DFT results

Formula  System  Method  Remark  Nuclear quadrupole coupling constant CQ of ⁴⁷Ti [MHz]
rutile (titanium(IV) oxide)  Ti-site Ta, charge 0, spin 1/2, about C2v symmetry, nucleus: Ti with 6 O at 1.86 to 2.03 Å, 2.86 Å from the atom with the most spin, the lower in isotropic coupling's size of 2 such  PBEsol on HSE06 geometries  not checked against measurements; the defect's images may have set the spin's place  22.0